Simulation summary

[PBE+D3(BJ)] MoReSe4 (P21/m): lattice constant a = 5.896 Å, lattice constant b = 3.263 Å, lattice constant c = 12.57 Å, density = 8.256 g/cm³, mean distance to the nearest neighbour = 2.516 Å, β of the conventional cell = 95.89 °
[MACE-MPA-0+D3(BJ) (machine-learned potential)] WMo3S7Te (P3m1), -2% biaxial strain in the (0001) plane: energy relative to the unstrained cell = 15.04 meV/atom, mean in-plane stress, positive in tension = -6.880 GPa